Simulation summary

reaction MoO2(acac)2* → MoO2(acac)* + acac* on Mo(110) precovered with 9.1 NH per nm², 1.75 nm² cell, acac: acetylacetonate by RPBE//rev-vdW-DF2 (remark: the layer has a lower arrangement that the search missed; the barrier may be too high, as the path starts above the reactants' lowest state; the layer rearranges into a higher form than its reference, and a lower one may exist; only an estimate, as no saddle converged) => energy of the transition state less that on the clean surface, both relative to the gas 3.85 eV
the reaction SiHCl3* → SiHCl2* + Cl* on Si-terminated PtSi(011) (axes b < a < c) precovered with 6.3 Cl per nm², 1.58 nm² cell by RPBE//rev-vdW-DF2 (remark: the barrier may be too high, as the path starts above the reactants' lowest state; the surface itself rearranges; the clean surface's value is doubtful; it binds differently on the clean surface) => energy of the transition state less that on the clean surface, both relative to the gas 2.67 eV
Ir(CH2CHCH2)3* + O* → Ir(CH2CHCH2)2(CH2CCH2)* + OH* on Ir(111) (5.0 O/nm² precoverage), surface cell area 1.61 nm² by RPBE//rev-vdW-DF2 (remark: the clean surface's cell may differ in width) => energy of the transition state less that on the clean surface, both relative to the gas 0.33 eV
the reaction SiH2I2* → SiH2I* + I* on Si-terminated NbSi2(10-12) precovered with 16.3 F per nm², 1.53 nm² cell by RPBE//rev-vdW-DF2 (remark: the layer has a lower arrangement that the search missed; the surface itself rearranges; the layer rearranges into a higher form than its reference, and a lower one may exist; may include a further rebuilding of the surface; only an estimate, as no saddle converged; it binds differently on the clean surface) => energy of the transition state less that on the clean surface, both relative to the gas 3.33 eV